First-principles data

## reaction Ru(acac)2(CO)2* → Ru(acac)2(CO)* + CO* on Ru(0001) precovered with 5.7 CO per nm², 1.59 nm² cell, acac: acetylacetonate
r2SCAN+rVV10//rev-vdW-DF2 results
remark: the same calculation in rev-vdW-DF2 missed its lab check on clean surfaces' barriers; any barrier to entering the layer is left out
apparent activation barrier, referenced to the gas-phase reactant: -3.29 eV

## the reaction CH3CH2OH* → CH3CH2O* + H* on Mo(110) precovered with 2.3 (EtCp) per nm², 1.75 nm² cell
optB88-vdW//rev-vdW-DF2 results
remark: the same calculation in rev-vdW-DF2 missed its lab check on clean surfaces' barriers; any barrier to entering the layer is left out
apparent activation barrier, referenced to the gas-phase reactant: -0.45 eV

## the reaction CH3CH2I* → C2H5* + I* on Rh(111) precovered with 1.9 (MeCp) per nm², 1.57 nm² cell
optB88-vdW//rev-vdW-DF2 results
remark: the same calculation in rev-vdW-DF2 missed its lab check on clean surfaces' barriers; any barrier to entering the layer is left out
apparent activation barrier, referenced to the gas-phase reactant: -0.83 eV

## BH2OC(CF3)(CHC(CF3)(O))* → BHOC(CF3)(CHC(CF3)(O))* + H* on Ir(100)
RPBE//rev-vdW-DF2 results
apparent activation barrier, referenced to the gas-phase reactant: 0.48 eV